DFT results

Within PET-MAD-S 1.6 (machine-learned potential), Fr<sub>2</sub>KIBr<sub>2</sub> (space group C2/m, monoclinic) is found to have a ΔH<sub>f</sub> of -1.92 eV/atom. La<sub>4</sub>Se<sub>3</sub>SF<sub>4</sub> (space group Fmm2, orthorhombic) was studied in GGA-PBEsol, where its atomic volume equals 20.3 Å³/atom. Pt<sub>2</sub>CuAl<sub>4</sub> (space group P4/mmm, tetragonal) was studied in r²SCAN, where its basal-plane ρ<sub>e</sub>-ph at 300 K equals 8.273 μΩ·cm, its phonon resistivity ρ<sub>ph</sub> parallel to c at T = 300 K equals 10.11 μΩ·cm, its total EPC strength λ equals 0.418 and its electron mean free path at 300 K equals 12.71 nm. MgYAl (space group P6<sub>3</sub>/mmc, hexagonal) was studied in HSEsol+SOC, where its calculated VBM–CBM gap equals 0.00 eV. Ag2AsOF5 (space group Imm2) was studied in r²SCAN, where its ΔH<sub>f</sub> equals -1.62 eV/atom. SnZnSe<sub>2</sub> (space group P6<sub>3</sub>mc, hexagonal) was studied in SCAN+rVV10, where its directionally averaged hole effective mass (harmonic mean) equals 0.444 m_0. Ti2PdSi2 (space group P4/mbm) was studied in GGA-PBEsol (remark: doubtful), where its room-temperature resistivity equals 58.9 μΩ·cm. Within GGA-PBEsol, RbGaGeCl<sub>6</sub> (space group P312, trigonal) is found to have a C<sub>44</sub> of 6.60 GPa, an ω<sub>max</sub>(Γ) of the simulation cell of 270.0 cm-1, a Poisson's ratio from the Hill-averaged bulk and shear moduli of 0.363, a longitudinal wave speed c<sub>L</sub> in a polycrystal of 2.924 km s⁻¹, an aggregate shear-wave velocity V<sub>S</sub> of 1.354 km s⁻¹ and a Debye temperature from elastic constants of 146.4 K. Ca<sub>2</sub>Rh<sub>3</sub>Ni (space group R-3m, rhombohedral) (under uniaxial strain of +2% in the [1-100] direction, other dimensions fixed) was studied in r²SCAN (remark: without LO-TO splitting), where its maximum zone-center phonon frequency (no LO-TO splitting) equals 244 cm-1. TiNbV<sub>4</sub> (space group F-43m, cubic) was studied in r²SCAN, where its atomic volume equals 14.9 Å³/atom. Within r²SCAN, Ta2MoGa (space group P4/mmm) is found to have a ΔH<sub>f</sub> of -0.20 eV/atom. MgCu<sub>2</sub>S<sub>2</sub>Se (space group I-4m2, tetragonal) was studied in PET-MAD-S 1.6 (machine-learned potential), where its modulus of rigidity (Hill average) equals 17.43 GPa, its aggregate Young's modulus Y (VRH) equals 48.37 GPa, its C<sub>11</sub> equals 101.6 GPa, its C<sub>12</sub> equals 48.21 GPa, its C<sub>13</sub> equals 64.51 GPa and its C<sub>33</sub> equals 88.48 GPa. Within GGA-PBEsol, AgAuSn<sub>4</sub> (space group P4/mmm, tetragonal) is found to have a ΔH<sub>f</sub> of -0.07 eV/atom. CsKLi<sub>4</sub>AsP (space group Pmm2, orthorhombic) was studied in GGA-PBEsol (remark: doubtful), where its one-third of the trace of the high-frequency dielectric tensor equals 6.262 and its n<sub>∞</sub> (orientational average) equals 2.502. HfAuGa (space group F-43m, cubic) was studied in r²SCAN, where its bulk modulus equals 139 GPa. Ca<sub>6</sub>Mg<sub>3</sub>Ag<sub>2</sub>Au (space group Cmmm, orthorhombic) was studied in r²SCAN, where its DOS near E<sub>F</sub> (about ±0.4 eV) equals 0.714 states/eV per atom, its modulus of rigidity (Hill average) equals 15.55 GPa, its aggregate Young's modulus Y (VRH) equals 40.26 GPa, its ω<sub>max</sub>(Γ) of the simulation cell equals 198.7 cm-1, its formation energy referenced to the P4/mmm phases of Ca<sub>2</sub>MgAu and Ca<sub>2</sub>MgAg equals -0.569 meV per atom and its Poisson's ratio from the Hill-averaged bulk and shear moduli equals 0.294.